Calculated properties

| Compound | Symmetry | Theory | Result | lab value |
|---|---|---|---|---|
| InSnBr3 | R3c | r2SCAN | optical dielectric constant calculated with r2SCAN 4.46 | - |
| trititanium pentoxide (Ti₃O₅) | C2/m | r2SCAN+U | mass density 4.13 g/cc; energy relative to competing phases 32 meV atom⁻¹ | density = 4.11 g/cm³ (high-temperature monoclinic (anosovite-like), 298 K, X-ray density, metastable at room temperature) |
| Y₁₆FeW₇O₄₈ | P1 | r2SCAN0 | mass density 6.39 g/cc; energy relative to competing phases 50 meV atom⁻¹ | - |
| Cu | Fm-3m | r2SCAN | magnetic moment 0.0 Bohr magnetons per atom | - |